1. hydroxylated (101) face of α-cristobalite SiO2 with 4.9 OH nm⁻² present as single silanols, band of the Si-O stretch of OH bonded to Si (one mode per cell) at the reacting site after the step O-H* + Hf(OEt)4 → O-Hf(OEt)3* + EtOH, A_cell = 1.6 nm²: rev-vdW-DF2 (remark: the product may have lower forms) average interatomic distance in the bonds that stretch 1.625 Å